Simulation summary

alpha-Al2O3 (space group R-3c), Hf on Al's site next to Zr on Al's site, charge +1, spin 1/2, about C3 symmetry, nucleus: Al with 6 O at 1.81 to 2.01 Å, 3.65 Å from the atom with the most spin, mean of 3 alike
functional: HSE06
quadrupole coupling constant CQ(²⁷Al): 2.62 MHz
asymmetry parameter η: 0.58
net unpaired spin inside the atomic Voronoi polyhedron: 0.001 electrons
d-orbital spin population in the atom's PAW sphere: 0.001 electrons

wurtzite AlN (space group P63mc), Ge on Al's site next to interstitial H, charge -1, spin 1/2, about Cs symmetry, nucleus: Al with 4 N at 1.85 to 1.90 Å, 3.18 Å from the atom with the most spin
functional: PBEsol on HSE06 geometries
remark: this charge is never the stable one
quadrupole coupling constant CQ(²⁷Al): -3.74 MHz
net unpaired spin inside the atomic Voronoi polyhedron: 0.001 electrons

ordered Hf0.5Zr0.5O2 (space group Pc), Al-F pair (AlZr–FO), polar orthorhombic phase, Hf and Zr in alternate (001) planes, charge +1, spin 1/2, on the O site with 2 Hf and 1 Zr at a mean 2.11 Å, about C1 symmetry, nucleus: Al with 5 O at 1.87 to 1.97 Å, part of the defect, 1.89 Å from the atom with the most spin
functional: HSE06
remark: a lower, rearranged state exists
quadrupole coupling constant CQ(²⁷Al): 10.7 MHz
asymmetry parameter η: 0.15
net unpaired spin inside the atomic Voronoi polyhedron: -0.011 electrons
spin-up minus spin-down s occupation in the atom's PAW sphere: -0.004 electrons
integrated p spin density inside the atomic PAW sphere: -0.005 electrons
d-orbital spin population in the atom's PAW sphere: -0.002 electrons